Calculated properties

Q: What does optB88-vdW//rev-vdW-DF2 give for the elementary step RuH₂(PF₃)₃* → RuH(PF₃)₃* + H* at the Al/Ru-terminated (110) surface of RuAl (remark: the same calculation in rev-vdW-DF2 missed its lab check)?
A: The activation barrier from the adsorbed reactant is 0.02 eV.

Task: estimate the RPBE//rev-vdW-DF2 result for Si(CH₃)(CHCH₂)* → SiCH₃* + CH₂CH* on the Al/Cu-terminated θ-CuAl₂(101) surface (remark: the surface itself rearranges).
Answer: activation barrier from the adsorbed reactant 0.57 eV

Task: estimate the rev-vdW-DF2 result for the reaction Ni(dmap)* → Ni* + dmap* on Al-terminated Ni2Al3(10-11) (dmap: 1-dimethylamino-2-propoxide) (remark: this method missed its lab check; an earlier saddle may be higher).
Answer: activation barrier from the adsorbed reactant 0.80 eV

Task: estimate the r2SCAN+rVV10//rev-vdW-DF2 result for the reaction Rh(EtCp)(chd)* → Rh(cyclo[C(CHCH3)CHCHCHCH])(chd)* + H* on Rh(111) precovered with 1.3 (EtCp) per nm² (1.57 nm² cell, chd: 1,3-cyclohexadiene) (remark: the same calculation in rev-vdW-DF2 missed its lab check on clean surfaces' barriers; the slab's lower magnetic state isn't used).
Answer: activation barrier from the adsorbed reactant 0.38 eV and energy of the transition state less that on the clean surface, both relative to the gas 0.42 eV

Task: estimate the optB88-vdW//rev-vdW-DF2 result for dissociation of adsorbed HI into H* and I* on Ir(111) at an I precoverage of 5.8 nm⁻² (periodic surface cell of 1.03 square nanometres) (remark: the same calculation in rev-vdW-DF2 missed its lab check on clean surfaces' barriers).
Answer: activation barrier from the adsorbed reactant 0.16 eV and reverse activation barrier from the separately adsorbed products 1.04 eV

Task: estimate the r2SCAN+rVV10//rev-vdW-DF2 result for the reaction Ni(CH2CHCH2)(Cp)* → Ni(cyclo[CCHCHCHCH])(CH2CHCH2)* + H* on Ni/Si-terminated NiSi(111) precovered with 5.2 Cl per nm² (periodic surface cell of 1.16 square nanometres) (remark: the same calculation in rev-vdW-DF2 missed its lab check on clean surfaces' barriers; the layer rearranges into a higher form than its reference, and a lower one may exist; the search may have missed a lower arrangement of the layer).
Answer: activation barrier from the adsorbed reactant 1.12 eV and energy of the transition state relative to the gas-phase reactant 0.39 eV

Q: What does rev-vdW-DF2 give for the reaction Ta(CH2)* → Ta* + CH2* on N-terminated ε-TaN(10-11) (remark: this method missed its lab check)?
A: The activation barrier from the adsorbed reactant is 0.78 eV.

Q: What does rev-vdW-DF2 give for the reaction (CH3)3CNH2* → CH3C(CH2)(CH3)NH2* + H* on Mo(110) precovered with 1.7 C6H6 per nm² (1.75 nm² cell) (remark: this method missed its lab check on clean surfaces' barriers)?
A: The activation barrier from the adsorbed reactant is 0.59 eV.

Task: estimate the rev-vdW-DF2 result for the reaction Ru(cymene)(chd)* → Ru(cyclo[CH2CHCHCHCHCH])(cymene)* + H* on Ru(0001) precovered with 5.0 O per nm² (1.59 nm² cell, chd: 1,3-cyclohexadiene, cymene: p-cymene) (remark: this method missed its lab check on clean surfaces' barriers).
Answer: activation barrier from the adsorbed reactant 0.86 eV and energy of the transition state less that on the clean surface, both relative to the gas 0.42 eV

Task: estimate the RPBE//rev-vdW-DF2 result for MoOCl₄* dissociation into MoOCl₃* and Cl* on the Si-terminated (112) surface of tetragonal MoSi₂ with 5.6 preadsorbed I atoms per nm² (periodic surface cell of 1.24 square nanometres) (remark: the surface itself rearranges; the layer rearranges into a higher form than its reference, and a lower one may exist; the search may have missed a lower arrangement of the layer; the reactant is unbound in this method, so this means little).
Answer: activation barrier from the adsorbed reactant 0.09 eV

Task: estimate the rev-vdW-DF2 result for the reaction CH3C(CH2)N* → CH2C(CH2)N* + H* on Al-terminated NiAl(100) (remark: this method missed its lab check).
Answer: activation barrier from the adsorbed reactant 0.88 eV

Q: What does optB88-vdW//rev-vdW-DF2 give for the elementary step *CH₃CH(CH₃)O → *CH₃CH(CH₂)O + *H on the Si/Ti-terminated (131) facet of TiSi₂ (C54 structure, a < b < c) (remark: the same calculation in rev-vdW-DF2 missed its lab check)?
A: The activation barrier from the adsorbed reactant is 1.37 eV.

Task: estimate the rev-vdW-DF2 result for the reaction Hf(cyclo[CCHCHCHCH])Cp(NH)Cl* → Hf(cyclo[CCHCHCHCH])CpCl* + NH* on Hf/N-terminated HfN(100) (remark: this method missed its lab check).
Answer: activation barrier from the adsorbed reactant 1.58 eV

Q: What does r2SCAN+rVV10//rev-vdW-DF2 give for CH₂C(CH)O* → CH₂C(C)O* + H* on Al/Cu-terminated η2-CuAl(001) (axes b < c < a) (remark: the same calculation in rev-vdW-DF2 missed its lab check)?
A: The activation barrier from the adsorbed reactant is 1.44 eV.